NaAuBaTeSe (space group P2); GGA-PBEsol (remark: without LO-TO splitting); top optical phonon: 225 cm-1
Sc<sub>6</sub>AlSnC<sub>2</sub> (space group Fm-3m); GGA-PBEsol; energy of formation: -0.76 eV/atom